{"compound": "Bi2MgTe4", "space_group": "C2/m", "method": "r2SCAN+rVV10", "bulk modulus [GPa]": 28}
{"compound": "RbRh8Al6Te2", "space_group": "P4/mmm", "method": "r2SCAN", "bulk modulus [GPa]": 81}
{"compound": "Al38VN39", "space_group": "Cm", "method": "r2SCAN", "bulk modulus [GPa]": 209}
{"compound": "Na2MgSiSe4", "space_group": "C2", "method": "r2SCAN", "bulk modulus [GPa]": 22}